When monoclinic Be₄Ga₂Ge₃SiN₁₀ (150) in C2 is calculated with r2SCAN (remark: may be polar), the specific surface energy is 2.43 J m-2.
When monoclinic FeMo₃O₆ in Pc is calculated with r2SCAN+U, the maximum local moment m_max is 3.83 μ_B, the saturation magnetization is 0.20 T and the lowest energy among non-FM spin configurations, referenced to FM is -201 meV per magnetic atom.
We ran r2SCAN+U+rVV10 on triclinic TiW₂O₇ in P1̄ and found that its cell volume per atom is 11.2 Å^3/atom.
We ran r2SCAN+U+rVV10 on ferrosilite (FeSiO₃) in Pbca and found that its formation energy per atom is -2.47 eV/atom. Measurements on FeSiO3 (Pbca) find a formation enthalpy of -285 kcal/mol (orthoferrosilite).
When the (211) surface of TiW7 in Im-3m is calculated with r2SCAN, the specific surface energy is 3.65 J m-2.
We ran r2SCAN+U on tetragonal SrMo₂O₄ in I4₁/amd and found that its crystallographic density D_x is 5.64 g/cm^3.
We ran r2SCAN on monoclinic CoGe in C2/m and found that its cell volume per atom is 13.5 Å^3/atom.
When rhombohedral NiMnO₃ in R3c is calculated with r2SCAN, the G-modulus is 118 GPa and the Young modulus is 301 GPa.
When tetragonal Mn₂Co₂C in P4/mmm is calculated with r2SCAN, the formation energy per atom is 0.03 eV/atom.
We ran r2SCAN on triclinic BaRhI₆ in P1̄ (spin-paired calculation) and found that its crystallographic density D_x is 4.90 g/cm^3 and its atomization energy per atom is 2.79 eV/atom.
We ran r2SCAN on tetragonal Co₆Pd₂C in P4/mmm and found that its G-modulus is 75 GPa and its Young modulus is 200 GPa.
We ran HSE06+D3 on Mg3SbP in P63cm and found that its cell volume per atom is 24.1 Å^3/atom.
We ran r2SCAN+rVV10 on orthorhombic SrMn₂P₂ in Pnma and found that its formation energy per atom is -0.95 eV/atom.
We ran r2SCAN on monoclinic BaZnSnSe₄ in Cc and found that its cell volume per atom is 31.0 Å^3/atom.
We ran r2SCAN+rVV10 on tetragonal Sr₆Pb₂NF in P4/mmm and found that its crystallographic density D_x is 5.65 g/cm^3, its energy relative to competing phases is 44 meV atom⁻¹ and its atomization energy per atom is 3.66 eV/atom.
When rhombohedral PdSi₃ in R3̄m is calculated with r2SCAN, the formation energy per atom is -0.10 eV/atom.